DFT results

Task: estimate the CAM-B3LYP result for FrNaTe (P4/nmm, #129).
Answer: computed band gap 4.90 eV

Q: What does MACE-MPA-0 (machine-learned potential) give for LuTaN2O (Pmc2_1, #26)?
A: The shear modulus (Hill average) is 74.91 GPa, the Young's modulus (Hill average) is 193.9 GPa, the Poisson's ratio (Hill average) is 0.294, the longitudinal speed of sound in a polycrystal is 4.983 km/s, the transverse speed of sound in a polycrystal is 2.690 km/s and the elastic Debye temperature is 381.9 K.

Q: What does DFT (PBEsol) give for Ca2SeF2 (I4/mmm, #139)?
A: The volume is 17.2 Å³/atom.

Q: What does MACE-MPA-0 (machine-learned potential) give for NbPt6Ga (P4/mmm, #123)?
A: The shear modulus (Hill average) is 80.75 GPa, the Young's modulus (Hill average) is 217.2 GPa, the elastic constant C11 is 332.5 GPa, the elastic constant C12 is 185.7 GPa, the elastic constant C13 is 189.5 GPa and the elastic constant C33 is 303.7 GPa.